Simulation summary

Calculations on Ca on Ga's site next to Cd on Ga's site in wurtzite GaN (P63mc) (charge -1, spin 1/2, about Cs symmetry) with PBEsol on HSE06 geometries yield a net spin magnetization summed over all Ca sites of 0.03 electrons, a net spin magnetization summed over all Cd sites of 0.03 electrons, a net spin magnetization summed over all Ga sites of 0.00 electrons and a net spin magnetization summed over all N sites of 0.94 electrons.
With hybrid DFT (HSE06), we obtain for a Ca dopant on a Hf site complexed with a Ta dopant on a Hf site (CaHf–TaHf) in baddeleyite-type HfO₂ (defect charge 0, electron spin 1/2, point symmetry ~C1) (remark: this charge is never the stable one) a net spin magnetization summed over all Ca sites of 0.01 electrons, a net spin magnetization summed over all Hf sites of -0.03 electrons, a net spin magnetization summed over all O sites of 1.01 electrons and a net spin magnetization summed over all Ta sites of 0.00 electrons.